Q: What does r2SCAN+rVV10 give for PbYCl₅ (space group P6₃/mmc)?
A: The calculated density is 4.36 g/cm³, the decomposition energy ΔEd (compound minus competing phases) is 125 meV/atom and the energy of cohesion is 4.04 eV per atom.